According to Boltzmann equation in r²SCAN+D4, W₂Si₃As₃S₄ (space group #174) (temperature: 300) has a mode-averaged phonon linewidth normalized by frequency at 300 K in r2SCAN with van der Waals corrections of 0.2 % and a coherence fraction κ_C/(κ_P + κ_C) at 300 K from r2SCAN BTE calculations of 0.68 %.

At the Boltzmann equation in r²SCAN+rVV10 level, Cs₄Cd₂GeSiTe₈ (space group #9) shows a mode-averaged phonon linewidth normalized by frequency at 300 K in r2SCAN with van der Waals corrections of 9.8 %.